DFT results

Calculations on the (110) facet of L10 FeNi [P4/mmm] (5.2 Å film) with RPBE yield a density of states within about 0.2 eV of the Fermi energy of 1.010 states/eV per atom, a spin polarisation near the Fermi level of -59.69 % and a maximum site-projected spin moment of 2.945 μ_B. With r2SCAN meta-GGA, we obtain for the (11-20) facet of Nb2CN [R-3m] (7.9 Å film) a density of states within about 0.2 eV of the Fermi energy of 0.357 states/eV per atom. With DFT (PBEsol), we obtain for CuAl [P-6m2] a density of states within about 0.2 eV of the Fermi energy of 0.232 states/eV per atom and a Fermi-surface average of vF of 8.574 10⁵ m/s. With DFT (PBE), we obtain for Ga4YLi [P-6m2] a density of states within about 0.2 eV of the Fermi energy of 0.099 states/eV per atom. With DFT (PBE), we obtain for the (001) surface of W2MoSi6 [Immm] (19.4 Å film) a density of states within about 0.2 eV of the Fermi energy of 0.344 states/eV per atom. Calculations on a sheet of Ge2Si [I4/mmm] (3 layers) with rev-vdW-DF2 (remark: doubtful) yield a density of states within about 0.2 eV of the Fermi energy of 0.393 states/eV per atom. Calculations on ZrTiC2 [Pmmn] with r2SCAN meta-GGA yield a density of states within about 0.2 eV of the Fermi energy of 0.131 states/eV per atom. Calculations on Co3Si [P63/mmc] with WC yield a density of states within about 0.2 eV of the Fermi energy of 1.090 states/eV per atom. Calculations on NbSe2 [P63/mmc] with vdW-DF-cx yield a density of states within about 0.2 eV of the Fermi energy of 0.921 states/eV per atom. With DFT (PBE), we obtain for the (110) facet of Al2NiRu [P4/mmm] (10.5 Å film) a density of states within about 0.2 eV of the Fermi energy of 0.534 states/eV per atom. With DFT (PBEsol), we obtain for Zn2SrN2 [P2/m] a density of states within about 0.2 eV of the Fermi energy of 0.209 states/eV per atom. Calculations on the (11-20) facet of VNbC [P3m1] (4.5 Å film) with WC yield a density of states within about 0.2 eV of the Fermi energy of 0.871 states/eV per atom.